According to r2SCAN, stannite Cu2CdGeSe4 [I-42m] (+2% biaxial strain in the (001) plane) has a strain normal to the (001) plane of -2.696 %.
According to PBEsol, TiTaMo4 [F-43m] has a density of states within about 0.2 eV of the Fermi level of 0.738 states/eV per atom.
According to PBEsol+D3(BJ), BaSrCa4P2As2 [I4mm] has a volume of 32.6 Å³ per atom.
At the PET-MAD-S 1.6 (machine-learned potential) level, MgCd2SnO4 [Imm2] (at 20 GPa) shows a volume of 11.8 Å³ per atom.
According to B1WC, InTlF6 [P-3] (remark: doubtful: it includes the strain energy of another functional's geometry) has an energy relative to the R-3 order of -2.135 meV/atom.
According to HSE06+D3, In2GaSe2S [P3m1] (at a pressure of 1.5 GPa) has a volume of 25.8 Å³ per atom.
According to PBEsol, CaLiP [P63/mmc] (remark: without LO-TO splitting) has a highest zone-center phonon frequency of 470 cm⁻¹.
At the TASK level, Tl2LiTiCl6 [P-3m1] shows a largest spin moment on one atom of 0.931 μB.
According to rVV10+U, Y2ZnSi [P4/mmm] (remark: doubtful) has a density of states within about 0.2 eV of the Fermi level of 0.470 states/eV per atom.
At the BEEF-vdW level, TlLuTe2 [P63/mmc] (lattice fixed to that of CsLuTe2) shows a theoretical smallest direct gap of 2.069 eV.
According to LDA, TiNbCo3Al3 [Pmm2] has a density of states within about 0.2 eV of the Fermi level of 1.115 states/eV per atom, a spin polarisation near the Fermi level of -21.33 % and a largest spin moment on one atom of 0.771 μB.
At the HISS level, NaCrHfTe4 [Cm] (spins alternating (001) planes) shows a theoretical band gap of 0.85 eV.
According to r2SCAN, CoNiAgCu [Pmm2] (under uniaxial strain of +1% in the [001] direction, other dimensions fixed) has a net magnetic moment of 0.64 μB per atom.
At the optB86b-vdW level, Sc3Co2Ag3 [P-62m] shows a formation energy of -0.27 eV per atom.
At the PBEsol level, NiZrGeAs [P4/nmm] shows a theoretical band gap of 0.00 eV.
According to r2SCAN, yttrium oxytungstate [C2/m] (remark: doubtful) has a hole mass (harmonic mean over directions) of 2.347 m_e.